Relaxed structures from a DFT study of a Si dangling bond (backed by two Si and one Ge, a centre of the Pb family) near the interface of SiO2 on Si0.5Ge0.5(001) strained to Si

They can include metastable forms and reference structures, such as a clean host or a free molecule. Learned potentials proposed many of the starting structures, and made any amorphous part.

A reaction's end (Ge44H7O69Si89, charge -1), relaxed in r2SCAN:
209
Lattice="10.8886 0 0 0 10.8886 0 0.5626 0.159 30.5215" pbc="T T T"
O 2.863 8.155 0.135
O 8.375 2.667 0.248
Si 4.397 4.138 0.634
Si 1.693 7.079 0.592
Si 3.931 9.317 0.637
Si 1.322 1.231 0.708
Si 9.14 9.101 0.746
Si 7.28 1.542 0.766
Si 9.448 3.777 0.84
Si 7.502 7.347 0.757
Si 2.8 5.389 1.869
Ge 5.621 8.225 1.943
Si 8.314 5.494 1.994
Ge 0.139 8.227 1.965
Si 2.81 10.874 2.013
Ge 5.719 2.796 2.054
Si 8.279 10.818 2.115
Ge 0.103 2.623 2.174
Ge 4.206 6.76 3.307
Ge 4.217 1.386 3.368
Si 1.531 4.078 3.393
Ge 9.712 6.789 3.431
Si 1.488 9.55 3.437
Si 7.022 4.16 3.474
Si 6.88 9.55 3.484
Ge 9.619 1.26 3.562
Si 2.877 8.171 4.744
Si 2.886 2.768 4.792
Ge 5.558 5.435 4.835
Si 8.307 8.192 4.798
Si 8.322 2.764 4.856
Ge 0.174 5.394 4.853
Ge 0.146 10.81 4.936
Ge 5.537 10.895 4.874
Ge 1.548 1.39 6.229
Si 4.194 4.086 6.24
Ge 1.571 6.816 6.218
Ge 6.975 6.826 6.228
Si 4.157 9.508 6.218
Ge 6.966 1.395 6.25
Si 9.665 4.066 6.259
Si 9.613 9.485 6.278
Si 2.872 5.425 7.65
Si 8.303 5.407 7.622
Ge 0.154 8.171 7.646
Ge 5.578 8.215 7.64
Si 2.845 10.858 7.621
Ge 0.158 2.749 7.676
Ge 5.586 2.774 7.657
Si 8.294 10.869 7.65
Ge 4.189 1.354 9.016
Ge 9.656 6.763 9.031
Si 1.521 9.54 9.042
Ge 9.634 1.352 9.079
Si 1.55 4.086 9.064
Si 6.987 4.092 9.06
Ge 4.208 6.812 9.07
Si 6.954 9.552 9.058
Si 2.893 2.739 10.444
Si 8.309 8.17 10.391
Si 8.301 2.759 10.486
Ge 5.608 5.412 10.474
Ge 11.04 5.395 10.466
Si 2.86 8.228 10.453
Ge 5.562 10.898 10.46
Ge 11.041 10.851 10.479
Ge 1.553 6.804 11.848
Si 9.606 9.489 11.809
Ge 1.559 1.376 11.867
Ge 6.906 1.411 11.905
Si 4.207 4.08 11.864
Si 9.67 4.066 11.887
Ge 7.013 6.817 11.861
Si 4.177 9.585 11.872
Si 2.856 5.375 13.249
Ge 10.966 8.135 13.214
Ge 5.598 8.241 13.199
Si 8.244 10.807 13.177
Ge 11.132 2.802 13.285
Si 8.351 5.423 13.281
Si 2.869 10.906 13.341
Ge 5.516 2.792 13.395
Ge 9.661 1.265 14.465
Ge 4.264 6.812 14.573
Si 1.478 9.447 14.574
Si 1.796 3.93 14.731
Si 7.019 4.138 14.714
Si 6.972 9.496 14.667
Ge 9.692 6.752 14.76
Ge 4.159 1.383 14.887
Si 8.388 2.649 15.913
Si 2.835 8.129 15.943
Si 10.967 10.752 15.872
Ge 0.344 5.326 15.991
Ge 5.791 5.672 16.089
Si 8.314 8.197 16.093
Ge 5.671 10.839 16.151
O 1.092 0.925 16.612
Si 3.485 2.516 16.946
Si 10.069 3.653 17.172
Si 4.029 9.548 17.327
Si 7.333 1.173 17.388
Si 1.85 6.539 17.362
Si 9.457 9.766 17.366
Si 4.307 4.588 17.483
Si 0.723 2.031 17.744
H 4.345 1.61 17.793
Ge 6.973 7.118 17.774
O 3.083 5.604 17.912
O 8.421 10.935 17.915
O 2.189 2.652 17.998
H 3.075 10.461 18.018
H 9.612 4.1 18.496
O 6.847 2.094 18.656
O 1.137 7.204 18.675
O 10.029 8.98 18.699
O 5.212 4.287 18.826
Si 5.376 8.521 18.883
O 11.026 1.192 19.015
Si 6.437 3.444 19.448
Si 10.688 7.685 19.427
O 9.646 6.438 19.512
O 7.718 4.434 19.608
Si 8.075 6.026 19.697
O 5.953 9.82 19.748
O 4.773 7.506 20.04
Si 10.882 1.246 20.611
O 5.935 2.999 20.907
O 11.121 8.156 20.919
O 9.312 1.205 21.057
O 0.697 2.605 21.105
Si 5.647 10.374 21.242
O 0.697 10.805 21.237
O 4.642 0.747 21.328
O 7.773 6.403 21.274
O 3.304 2.977 21.466
Si 4.573 7.641 21.64
Si 4.742 2.312 21.733
O 1.606 4.954 21.873
Si 10.959 9.45 21.867
O 7.038 10.866 21.884
Si 1.815 3.333 22.003
O 3.042 7.259 21.996
Si 8.596 0.228 22.139
O 4.949 9.162 22.073
O 9.37 9.694 22.115
O 5.513 6.633 22.479
Si 7.026 6.118 22.684
Si 2.323 6.062 22.805
O 7.018 4.549 23.126
O 5.201 2.534 23.279
O 0.795 9.178 23.282
O 1.558 2.792 23.507
O 8.755 0.903 23.594
O 3.456 5.237 23.618
O 1.312 6.681 23.9
O 7.678 6.966 23.907
Si 6.219 3.505 24.087
H 2.021 3.195 24.248
Si 0.66 8.059 24.434
O 10.009 7.762 24.744
O 7.22 2.563 24.938
Si 8.091 1.201 25.022
Si 3.929 5.114 25.144
O 5.363 4.383 25.15
Si 8.583 7.225 25.218
O 7.171 10.812 25.459
O 2.774 4.185 25.814
O 4.036 6.57 25.827
O 1.363 8.581 25.777
O 8.75 5.823 26.03
O 9.313 1.439 26.054
O 7.963 8.369 26.196
O 5.438 8.825 26.215
H 2.811 10.583 26.332
Si 6.879 9.551 26.44
O 0.775 2.675 26.658
Si 4.541 7.658 26.915
Si 2.136 9.421 26.921
Si 2.051 3.556 27.113
Si 10.171 2.237 27.158
O 9.388 3.621 27.502
Si 8.991 5.199 27.505
O 3.249 8.4 27.555
O 3.135 2.615 27.853
O 5.303 4.158 27.916
O 6.916 10.157 27.948
O 5.414 6.838 28.017
O 1.082 9.947 28.035
O 1.634 4.777 28.075
O 5.403 1.456 28.244
O 10.201 6.045 28.207
O 7.616 5.361 28.333
O 10.373 1.195 28.39
Si 4.59 2.825 28.523
Si 6.031 5.453 28.596
Si 6.165 0.236 29.008
Si 0.601 5.533 29.059
Si 11.034 10.761 29.074
O 9.918 9.751 29.687
O 1.426 6.723 29.778
H 7.762 7.279 29.847
O 5.091 10.232 29.829
O 7.254 0.924 29.975
O 4.451 3.126 30.108
O 10.929 4.464 30.12
H 2.452 2.296 30.234
O 5.76 5.386 30.199
O 0.989 0.312 30.375

A reaction's end (Ge44H7O69Si89, charge -1), relaxed in r2SCAN:
209
Lattice="10.8886 0 0 0 10.8886 0 0.5626 0.159 30.5215" pbc="T T T"
O 2.862 8.157 0.128
O 8.375 2.668 0.247
Si 4.404 4.147 0.629
Si 1.69 7.083 0.585
Si 3.934 9.318 0.624
Si 1.321 1.242 0.708
Si 9.141 9.108 0.74
Si 7.28 1.543 0.764
Si 9.446 3.782 0.835
Si 7.503 7.351 0.753
Si 2.8 5.392 1.863
Ge 5.62 8.227 1.939
Si 8.313 5.497 1.992
Ge 0.138 8.231 1.961
Si 2.811 10.876 2.002
Ge 5.721 2.8 2.052
Si 8.277 10.82 2.115
Ge 0.101 2.63 2.173
Ge 4.204 6.761 3.304
Ge 4.216 1.387 3.361
Si 1.532 4.081 3.392
Ge 9.711 6.792 3.428
Si 1.489 9.552 3.43
Si 7.022 4.162 3.474
Si 6.877 9.552 3.483
Ge 9.616 1.263 3.56
Si 2.874 8.173 4.742
Si 2.885 2.765 4.79
Ge 5.555 5.433 4.833
Si 8.303 8.191 4.796
Si 8.319 2.763 4.857
Ge 0.171 5.395 4.851
Ge 0.143 10.808 4.931
Ge 5.531 10.896 4.873
Ge 1.545 1.384 6.228
Si 4.192 4.082 6.24
Ge 1.568 6.816 6.217
Ge 6.971 6.825 6.227
Si 4.153 9.506 6.22
Ge 6.961 1.395 6.252
Si 9.662 4.065 6.259
Si 9.609 9.483 6.275
Si 2.869 5.422 7.646
Si 8.298 5.406 7.622
Ge 0.146 8.167 7.646
Ge 5.574 8.212 7.641
Si 2.835 10.85 7.627
Si 8.288 10.865 7.649
Ge 0.155 2.743 7.672
Ge 5.58 2.771 7.663
Ge 4.177 1.349 9.017
Ge 9.647 6.762 9.036
Ge 9.631 1.347 9.074
Si 1.546 4.082 9.059
Si 6.981 4.096 9.066
Ge 4.202 6.807 9.07
Si 1.507 9.53 9.052
Si 6.947 9.548 9.06
Si 2.883 2.738 10.445
Si 8.3 8.167 10.4
Si 8.297 2.752 10.48
Ge 5.602 5.417 10.484
Ge 11.033 5.383 10.462
Si 2.853 8.214 10.459
Ge 11.021 10.842 10.488
Ge 5.546 10.887 10.457
Si 9.589 9.48 11.828
Ge 1.565 1.354 11.864
Ge 6.9 1.404 11.886
Si 4.212 4.062 11.867
Si 9.659 4.064 11.888
Ge 1.533 6.792 11.852
Ge 7.003 6.823 11.879
Si 4.167 9.569 11.877
Si 2.912 5.421 13.244
Ge 10.967 8.136 13.23
Ge 5.585 8.242 13.226
Si 8.19 10.789 13.18
Ge 11.066 2.723 13.269
Si 8.34 5.418 13.289
Si 2.864 10.89 13.347
Ge 5.534 2.783 13.39
Ge 9.597 1.222 14.485
Si 1.594 4.088 14.639
Ge 4.258 6.843 14.639
Si 1.495 9.421 14.595
Si 7.011 4.142 14.73
Si 6.887 9.555 14.715
Ge 9.642 6.784 14.762
Ge 4.178 1.369 14.875
Si 8.349 2.631 15.932
Si 10.944 10.717 15.859
Si 2.896 8.22 16.027
Ge 11.137 5.396 16.087
Ge 5.833 5.715 16.119
Si 8.257 8.234 16.089
Si 3.011 3.012 16.217
Ge 5.523 10.801 16.286
O 1.028 0.967 16.524
Si 10.021 3.633 17.212
Si 7.28 1.147 17.401
Si 4.245 4.611 17.358
Si 1.857 6.609 17.371
Si 9.439 9.758 17.368
Si 3.697 9.786 17.541
Si 0.746 2.046 17.696
O 2.213 2.75 17.683
Ge 6.901 7.228 17.792
O 3.074 5.638 17.901
O 8.41 10.936 17.902
H 9.556 4.043 18.547
O 6.852 2.047 18.702
O 5.029 4.015 18.662
O 1.115 7.203 18.699
O 10.003 8.976 18.704
Si 5.215 8.618 18.826
H 4.114 1.172 19.017
O 11.207 1.217 19.023
H 3.888 1.878 19.047
Si 6.333 3.41 19.395
Si 10.65 7.671 19.428
O 7.537 4.502 19.487
O 9.602 6.423 19.453
Si 8.012 6.062 19.651
O 5.899 9.852 19.733
O 4.722 7.538 20.002
Si 10.944 1.219 20.608
O 5.864 3.046 20.888
O 11.065 8.121 20.932
O 9.357 1.155 20.989
O 0.691 2.581 21.174
O 0.734 10.763 21.228
O 7.798 6.38 21.256
Si 5.658 10.36 21.25
O 4.672 0.733 21.45
O 3.283 2.939 21.545
Si 4.571 7.632 21.606
Si 4.743 2.312 21.778
O 7.079 10.832 21.838
O 1.609 4.941 21.899
Si 10.976 9.425 21.878
O 3.046 7.251 22.001
Si 8.622 0.233 22.111
Si 1.8 3.322 22.069
O 4.986 9.13 22.08
O 9.405 9.707 22.175
O 5.515 6.592 22.411
Si 7.033 6.116 22.659
Si 2.34 6.053 22.817
O 7.057 4.555 23.131
O 5.238 2.563 23.306
O 0.838 9.145 23.279
O 8.74 0.977 23.539
O 1.524 2.819 23.58
O 3.48 5.228 23.622
O 1.341 6.659 23.932
O 7.659 6.985 23.884
Si 6.255 3.532 24.107
H 2.011 3.217 24.308
Si 0.671 8.037 24.438
O 10.012 7.741 24.71
Si 8.114 1.224 24.995
O 7.246 2.59 24.972
Si 3.954 5.129 25.148
O 5.401 4.423 25.164
Si 8.579 7.23 25.19
O 7.205 10.824 25.43
O 2.81 4.195 25.832
O 4.044 6.593 25.818
O 1.34 8.567 25.798
O 9.356 1.438 26.013
O 8.735 5.829 26.011
O 7.98 8.383 26.172
O 5.456 8.843 26.205
H 2.79 10.584 26.302
Si 6.901 9.568 26.416
O 0.792 2.69 26.657
Si 4.557 7.678 26.904
Si 2.133 9.424 26.914
Si 10.185 2.242 27.133
Si 2.069 3.566 27.119
O 9.387 3.62 27.472
Si 8.989 5.199 27.481
O 3.266 8.422 27.545
O 3.14 2.615 27.865
O 5.303 4.165 27.916
O 6.935 10.176 27.926
O 5.424 6.848 28.007
O 1.095 9.955 28.042
O 1.648 4.784 28.084
O 5.411 1.46 28.244
O 10.205 6.041 28.182
O 7.621 5.36 28.324
O 10.373 1.2 28.369
Si 4.598 2.828 28.524
Si 6.036 5.461 28.587
Si 6.177 0.237 28.995
Si 0.598 5.539 29.049
Si 11.035 10.773 29.066
O 9.921 9.762 29.684
O 1.414 6.732 29.775
H 7.764 7.28 29.844
O 5.106 10.222 29.814
O 7.259 0.921 29.974
O 4.464 3.127 30.111
O 10.919 4.472 30.112
H 2.458 2.313 30.243
O 5.763 5.395 30.192
O 0.981 0.335 30.37

A reaction's end (Ge44H7O69Si89, charge -1), relaxed in r2SCAN:
209
Lattice="10.8886 0 0 0 10.8886 0 0.5626 0.159 30.5215" pbc="T T T"
O 2.866 8.158 0.13
O 8.379 2.667 0.248
Si 4.403 4.142 0.63
Si 1.696 7.082 0.589
Si 3.939 9.318 0.627
Si 1.322 1.239 0.708
Si 9.145 9.101 0.745
Si 7.285 1.54 0.763
Si 9.447 3.78 0.843
Si 7.505 7.348 0.758
Si 2.804 5.391 1.866
Ge 5.623 8.226 1.942
Si 8.314 5.495 1.997
Ge 0.143 8.228 1.965
Si 2.815 10.876 2.003
Ge 5.723 2.797 2.05
Si 8.282 10.819 2.115
Ge 0.105 2.628 2.176
Ge 4.208 6.761 3.308
Ge 4.22 1.387 3.363
Si 1.536 4.081 3.395
Ge 9.715 6.79 3.432
Si 1.493 9.553 3.432
Si 7.023 4.159 3.475
Si 6.882 9.552 3.483
Ge 9.619 1.262 3.562
Si 2.879 8.173 4.744
Si 2.889 2.765 4.793
Ge 5.559 5.433 4.837
Si 8.308 8.193 4.797
Si 8.322 2.764 4.859
Ge 0.176 5.395 4.854
Ge 0.147 10.808 4.933
Ge 5.537 10.897 4.873
Ge 1.548 1.386 6.228
Si 4.196 4.082 6.244
Ge 1.573 6.817 6.219
Ge 6.977 6.827 6.228
Si 4.159 9.509 6.219
Ge 6.965 1.396 6.255
Si 9.667 4.067 6.261
Si 9.613 9.484 6.278
Si 2.872 5.424 7.65
Si 8.306 5.411 7.624
Ge 0.151 8.167 7.649
Ge 5.58 8.216 7.64
Si 2.841 10.854 7.625
Ge 0.16 2.746 7.675
Ge 5.584 2.771 7.667
Si 8.295 10.869 7.652
Ge 4.176 1.351 9.022
Ge 9.658 6.761 9.043
Si 1.515 9.532 9.049
Ge 9.638 1.351 9.078
Si 1.549 4.086 9.065
Si 6.99 4.097 9.062
Ge 4.208 6.81 9.068
Si 6.952 9.552 9.06
Si 8.314 8.179 10.398
Si 2.884 2.742 10.454
Si 8.306 2.762 10.483
Ge 5.612 5.42 10.476
Ge 11.035 5.376 10.478
Si 2.856 8.214 10.458
Ge 5.555 10.895 10.457
Ge 11.04 10.85 10.485
Si 9.591 9.509 11.821
Ge 1.548 1.382 11.879
Ge 6.919 1.405 11.884
Si 9.674 4.048 11.913
Si 4.221 4.075 11.865
Ge 1.539 6.794 11.86
Ge 7.018 6.823 11.865
Si 4.168 9.576 11.867
Ge 5.596 8.245 13.198
Ge 10.961 8.152 13.214
Si 8.274 10.871 13.191
Ge 11.006 2.663 13.331
Si 2.916 5.414 13.258
Si 8.347 5.421 13.288
Si 2.864 10.903 13.332
Ge 5.562 2.802 13.374
Si 1.582 4.063 14.631
Ge 4.319 6.816 14.628
Si 1.504 9.424 14.563
Si 6.948 9.556 14.624
Ge 9.756 1.039 14.67
Si 7.05 4.122 14.742
Ge 4.179 1.403 14.839
Ge 9.652 6.798 14.751
Si 8.432 2.609 15.888
Si 2.876 8.158 15.95
Ge 11.148 5.406 16.069
Ge 5.851 5.671 16.127
Si 8.273 8.259 16.06
Ge 5.672 10.89 16.142
Si 3.012 3.016 16.225
Si 0.471 10.358 16.395
O 1.057 1 16.541
Si 10.044 3.652 17.207
Si 4.058 9.606 17.335
Si 7.346 1.193 17.386
Si 4.228 4.617 17.366
Si 1.84 6.612 17.377
H 1.331 9.649 17.435
Si 9.407 9.731 17.429
Si 0.776 2.081 17.709
O 2.273 2.734 17.727
Ge 6.988 7.16 17.76
O 3.072 5.662 17.918
O 8.414 10.951 17.931
H 3.247 10.63 18.048
H 9.584 4.056 18.545
O 6.791 2.019 18.689
O 4.992 3.991 18.667
O 1.073 7.228 18.683
O 9.809 8.882 18.801
Si 5.39 8.536 18.875
O 11.202 1.244 19.026
Si 6.309 3.397 19.38
O 7.533 4.463 19.459
O 9.632 6.329 19.528
Si 10.61 7.634 19.461
Si 8.031 6.007 19.656
O 5.98 9.821 19.748
O 4.785 7.514 20.031
Si 10.919 1.228 20.608
O 5.853 3.071 20.885
O 9.33 1.162 20.986
O 11.068 8.101 20.95
O 0.663 2.583 21.193
O 7.744 6.342 21.243
Si 5.656 10.384 21.232
O 0.7 10.758 21.211
O 4.652 0.758 21.299
O 3.259 2.943 21.523
Si 4.577 7.651 21.631
Si 4.72 2.316 21.738
O 1.595 4.949 21.901
Si 10.944 9.422 21.869
O 7.042 10.882 21.88
O 3.048 7.251 21.981
Si 8.605 0.237 22.111
Si 1.784 3.329 22.07
O 4.945 9.175 22.06
O 9.364 9.696 22.137
O 5.518 6.652 22.481
Si 7.022 6.103 22.672
Si 2.335 6.063 22.809
O 7.005 4.54 23.128
O 5.216 2.512 23.275
O 0.798 9.17 23.279
O 8.769 0.954 23.548
O 1.528 2.824 23.583
O 3.474 5.235 23.612
O 1.347 6.688 23.92
O 7.705 6.952 23.878
Si 6.219 3.49 24.09
H 1.994 3.241 24.315
Si 0.673 8.059 24.44
O 10.026 7.744 24.747
O 7.226 2.557 24.943
Si 8.116 1.205 24.993
Si 3.938 5.117 25.143
O 5.358 4.36 25.156
Si 8.593 7.212 25.202
O 7.214 10.8 25.423
O 2.77 4.208 25.82
O 4.063 6.575 25.815
O 1.367 8.6 25.78
O 9.342 1.441 26.022
O 8.747 5.81 26.019
O 7.969 8.357 26.177
O 5.452 8.836 26.203
H 2.825 10.593 26.342
Si 6.9 9.553 26.418
O 0.787 2.681 26.666
Si 4.561 7.665 26.906
Si 2.15 9.429 26.925
Si 10.181 2.233 27.145
Si 2.063 3.562 27.12
O 9.387 3.612 27.492
Si 8.998 5.191 27.495
O 3.265 8.402 27.545
O 3.154 2.617 27.841
O 5.318 4.163 27.914
O 6.935 10.171 27.923
O 5.432 6.844 28.009
O 1.102 9.947 28.047
O 1.653 4.772 28.097
O 5.416 1.458 28.243
O 10.215 6.036 28.186
O 7.63 5.362 28.334
O 10.371 1.185 28.372
Si 4.605 2.828 28.518
Si 6.044 5.459 28.594
Si 6.182 0.234 28.996
Si 0.605 5.536 29.059
Si 11.038 10.761 29.073
O 9.925 9.748 29.686
O 1.422 6.731 29.778
H 7.766 7.282 29.848
O 5.111 10.22 29.814
O 7.267 0.918 29.97
O 4.458 3.13 30.103
O 10.922 4.474 30.121
H 2.454 2.304 30.233
O 5.765 5.392 30.195
O 0.981 0.328 30.375

A reaction's end (Ge44H7O69Si89, charge -1), relaxed in r2SCAN:
209
Lattice="10.8886 0 0 0 10.8886 0 0.5626 0.159 30.5215" pbc="T T T"
O 2.865 8.152 0.131
O 8.379 2.662 0.25
Si 4.397 4.141 0.632
Si 1.692 7.078 0.588
Si 3.937 9.313 0.626
Si 1.32 1.235 0.708
Si 9.143 9.099 0.747
Si 7.282 1.537 0.763
Si 9.447 3.777 0.841
Si 7.504 7.345 0.761
Si 2.8 5.389 1.87
Ge 5.622 8.223 1.943
Ge 5.722 2.795 2.05
Si 8.315 5.491 1.998
Ge 0.142 8.226 1.966
Si 2.813 10.871 2.003
Si 8.28 10.816 2.117
Ge 0.106 2.627 2.177
Ge 4.208 6.758 3.309
Ge 4.22 1.382 3.362
Si 1.536 4.077 3.399
Ge 9.716 6.786 3.432
Si 1.494 9.547 3.434
Si 7.024 4.154 3.476
Si 6.882 9.548 3.486
Ge 9.622 1.259 3.562
Si 2.881 8.17 4.748
Si 2.892 2.761 4.794
Ge 5.561 5.43 4.837
Si 8.31 8.188 4.799
Si 8.325 2.76 4.86
Ge 0.177 5.392 4.857
Ge 0.15 10.805 4.934
Ge 5.537 10.894 4.875
Ge 1.553 1.379 6.231
Si 4.2 4.079 6.243
Ge 1.575 6.813 6.222
Ge 6.979 6.821 6.23
Si 4.162 9.505 6.224
Ge 6.969 1.391 6.255
Si 9.669 4.062 6.264
Si 9.617 9.48 6.279
Si 8.308 5.404 7.627
Ge 5.585 8.21 7.644
Si 2.847 10.849 7.632
Ge 0.166 2.741 7.676
Ge 5.59 2.769 7.667
Si 2.878 5.42 7.651
Ge 0.155 8.166 7.651
Si 8.297 10.862 7.652
Ge 4.187 1.349 9.024
Ge 9.657 6.761 9.042
Ge 9.643 1.344 9.076
Si 1.557 4.08 9.065
Si 6.992 4.094 9.069
Ge 4.213 6.805 9.072
Si 1.521 9.526 9.055
Si 6.959 9.546 9.065
Si 8.313 8.168 10.408
Si 2.898 2.742 10.455
Si 8.312 2.751 10.481
Ge 5.615 5.418 10.487
Ge 11.045 5.383 10.467
Si 2.865 8.209 10.464
Ge 11.039 10.843 10.488
Ge 5.558 10.886 10.46
Si 9.613 9.481 11.829
Ge 1.577 1.357 11.871
Ge 6.917 1.403 11.884
Si 4.23 4.068 11.878
Si 9.672 4.063 11.892
Ge 1.549 6.784 11.862
Ge 7.014 6.822 11.884
Si 4.179 9.567 11.878
Ge 10.988 8.136 13.236
Ge 5.593 8.239 13.228
Si 8.216 10.793 13.174
Ge 11.079 2.727 13.276
Si 2.927 5.418 13.265
Si 8.355 5.418 13.294
Si 2.879 10.889 13.348
Ge 5.562 2.787 13.39
Ge 9.607 1.233 14.493
Si 1.512 9.425 14.603
Si 1.609 4.078 14.66
Si 7.033 4.145 14.745
Ge 4.262 6.858 14.659
Si 6.916 9.55 14.696
Ge 9.661 6.782 14.764
Ge 4.205 1.37 14.861
Si 10.952 10.72 15.855
Si 8.384 2.648 15.959
Ge 11.163 5.41 16.096
Ge 5.835 5.712 16.124
Si 8.269 8.229 16.082
Si 2.919 8.255 16.06
Si 3.031 2.983 16.228
Ge 5.571 10.81 16.253
O 1.036 0.956 16.538
Si 10.074 3.64 17.235
Si 7.301 1.15 17.402
Si 4.242 4.601 17.355
Si 1.875 6.627 17.39
Si 9.447 9.756 17.357
Si 3.756 9.854 17.537
Si 0.789 2.033 17.718
O 2.286 2.676 17.717
Ge 6.911 7.225 17.782
O 3.081 5.634 17.908
O 8.426 10.935 17.902
O 5.015 3.97 18.645
H 9.613 4.04 18.575
O 6.833 2.018 18.713
O 1.129 7.203 18.728
O 10.015 8.972 18.688
Si 5.25 8.634 18.819
O 11.204 1.216 19.039
Si 6.331 3.401 19.38
O 7.539 4.492 19.44
Si 10.647 7.674 19.432
O 9.602 6.423 19.455
Si 8.012 6.051 19.64
O 5.966 9.849 19.726
O 4.753 7.558 20.001
H 2.593 9.088 20.295
H 2.69 9.798 20.483
Si 10.899 1.267 20.617
O 5.857 3.081 20.882
O 11.034 8.151 20.936
O 9.307 1.214 20.981
O 0.653 2.637 21.158
O 7.79 6.337 21.248
Si 5.647 10.403 21.21
O 4.627 0.769 21.301
O 0.657 10.822 21.285
O 3.257 2.968 21.508
Si 4.589 7.672 21.605
Si 4.713 2.329 21.728
O 1.604 4.983 21.888
Si 10.906 9.456 21.879
O 7.021 10.945 21.854
Si 1.781 3.361 22.046
O 3.067 7.274 21.999
Si 8.581 0.277 22.098
O 4.991 9.181 22.064
O 9.321 9.724 22.117
O 5.528 6.642 22.426
Si 7.028 6.104 22.658
Si 2.348 6.083 22.81
O 7.007 4.543 23.127
O 5.203 2.53 23.268
O 0.752 9.175 23.287
O 8.758 0.97 23.545
O 1.511 2.847 23.555
O 3.477 5.241 23.614
O 1.354 6.701 23.921
O 7.687 6.954 23.88
Si 6.213 3.498 24.086
H 1.991 3.244 24.289
Si 0.658 8.059 24.443
O 10.018 7.718 24.756
O 7.211 2.559 24.945
Si 8.104 1.211 24.991
Si 3.935 5.117 25.144
O 5.359 4.368 25.158
Si 8.576 7.205 25.203
O 7.207 10.801 25.42
O 2.77 4.202 25.817
O 4.053 6.573 25.823
O 1.35 8.608 25.782
O 9.331 1.443 26.022
O 8.721 5.805 26.026
O 7.961 8.358 26.176
O 5.443 8.837 26.206
H 2.817 10.595 26.343
Si 6.893 9.555 26.415
O 0.779 2.68 26.664
Si 4.553 7.666 26.908
Si 2.141 9.43 26.924
Si 10.172 2.233 27.144
Si 2.056 3.561 27.115
O 9.38 3.611 27.497
Si 8.985 5.189 27.499
O 3.256 8.403 27.546
O 3.144 2.618 27.847
O 5.307 4.165 27.919
O 6.93 10.174 27.921
O 5.426 6.847 28.014
O 1.644 4.775 28.089
O 1.098 9.949 28.053
O 5.408 1.46 28.248
O 10.204 6.035 28.189
O 7.621 5.357 28.347
O 10.363 1.184 28.373
Si 4.596 2.829 28.521
Si 6.034 5.46 28.597
Si 6.176 0.234 28.995
Si 0.598 5.534 29.055
Si 11.031 10.762 29.074
O 9.919 9.746 29.688
O 1.417 6.726 29.779
O 5.109 10.217 29.815
H 7.765 7.277 29.851
O 7.262 0.915 29.972
O 4.451 3.129 30.108
O 10.921 4.469 30.119
H 2.453 2.296 30.232
O 5.755 5.395 30.2
O 0.968 0.329 30.381
